DFT results

an isolated P⁰–As⁰ atom pair (head-on impact, CM-frame energies, lowest electronic state obtained) was studied in scalar-relativistic Hartree-Fock (remark: not checked against measurements), where its distance of closest approach (at 1000 eV) equals 0.500 Å and its distance of closest approach (at 3000 eV) equals 0.329 Å.
an isolated Ni⁰–Y⁰ atom pair (head-on impact, CM-frame energies, lowest electronic state obtained) was studied in scalar-relativistic PBE0 (remark: not checked against measurements), where its distance of closest approach (at 1000 eV) equals 0.596 Å and its distance of closest approach (at 3000 eV) equals 0.4155 Å.
an isolated Cr⁰–Mn⁰ atom pair (head-on impact, CM-frame energies, lowest electronic state obtained) was studied in scalar-relativistic r2SCAN (remark: not checked against measurements), where its distance of closest approach (at 1 eV) equals 1.670 Å, its distance of closest approach (at 3 eV) equals 1.432 Å, its distance of closest approach (at 10 eV) equals 1.253 Å, its distance of closest approach (at 30 eV) equals 1.085 Å, its distance of closest approach (at 100 eV) equals 0.876 Å and its distance of closest approach (at 300 eV) equals 0.688 Å.
Within scalar-relativistic CCSD(T), an isolated In⁰–Os⁰ atom pair (head-on impact, CM-frame energies, lowest electronic state obtained) (remark: not checked against measurements) is found to have a distance of closest approach (at 300 eV) of 0.990 Å.
an isolated Be⁰–C⁰ atom pair (head-on impact, CM-frame energies, lowest electronic state obtained) was studied in scalar-relativistic Hartree-Fock (remark: not checked against measurements), where its distance of closest approach (at 1 eV) equals 1.217 Å, its distance of closest approach (at 3 eV) equals 1.144 Å, its distance of closest approach (at 10 eV) equals 0.989 Å, its distance of closest approach (at 30 eV) equals 0.728 Å, its distance of closest approach (at 100 eV) equals 0.4592 Å and its distance of closest approach (at 300 eV) equals 0.2942 Å.
an isolated He⁰–Pd⁰ atom pair (head-on impact, CM-frame energies, lowest electronic state obtained) was studied in scalar-relativistic r2SCAN (remark: not checked against measurements), where its distance of closest approach (at 1 eV) equals 1.459 Å, its distance of closest approach (at 3 eV) equals 1.281 Å, its distance of closest approach (at 10 eV) equals 1.064 Å, its distance of closest approach (at 30 eV) equals 0.851 Å, its distance of closest approach (at 100 eV) equals 0.621 Å and its distance of closest approach (at 300 eV) equals 0.4405 Å.
an isolated Ne⁰–K⁰ atom pair (head-on impact, CM-frame energies, lowest electronic state obtained) was studied in scalar-relativistic ωB97M-V (remark: not checked against measurements), where its distance of closest approach (at 1 eV) equals 2.025 Å, its distance of closest approach (at 3 eV) equals 1.756 Å, its distance of closest approach (at 10 eV) equals 1.454 Å, its distance of closest approach (at 30 eV) equals 1.149 Å, its distance of closest approach (at 100 eV) equals 0.812 Å and its distance of closest approach (at 300 eV) equals 0.593 Å.
Within scalar-relativistic CCSD(T), an isolated pair of neutral Be and Cl atoms (lowest electronic state found, head-on collision, by centre-of-mass energy) (remark: not checked against measurements) is found to have a distance of closest approach (at 1000 eV) of 0.2647 Å and a distance of closest approach (at 3000 eV) of 0.1424 Å.
Within scalar-relativistic PBE0, an isolated pair of neutral Tc and La atoms (lowest electronic state found, head-on collision, by centre-of-mass energy) (remark: not checked against measurements) is found to have a distance of closest approach (at 1 eV) of 1.729 Å, a distance of closest approach (at 3 eV) of 1.682 Å, a distance of closest approach (at 10 eV) of 1.573 Å, a distance of closest approach (at 30 eV) of 1.413 Å, a distance of closest approach (at 100 eV) of 1.190 Å and a distance of closest approach (at 300 eV) of 0.965 Å.
Within scalar-relativistic MP2, an isolated O⁰–Pb⁰ atom pair (head-on impact, CM-frame energies, lowest electronic state obtained) (remark: not checked against measurements; lacks spin-orbit coupling, which matters here) is found to have a distance of closest approach (at 1 eV) of 1.480 Å, a distance of closest approach (at 3 eV) of 1.439 Å, a distance of closest approach (at 10 eV) of 1.339 Å, a distance of closest approach (at 30 eV) of 1.183 Å and a distance of closest approach (at 100 eV) of 0.950 Å.
Within scalar-relativistic Hartree-Fock, an isolated Hf⁰–Os⁰ atom pair (head-on impact, CM-frame energies, lowest electronic state obtained) (remark: not checked against measurements) is found to have a distance of closest approach (at 300 eV) of 0.978 Å, a distance of closest approach (at 1000 eV) of 0.756 Å and a distance of closest approach (at 3000 eV) of 0.577 Å.
an isolated Cu⁰–Rb⁰ atom pair (head-on impact, CM-frame energies, lowest electronic state obtained) was studied in scalar-relativistic ωB97M-V (remark: not checked against measurements), where its distance of closest approach (at 1000 eV) equals 0.594 Å and its distance of closest approach (at 3000 eV) equals 0.4131 Å.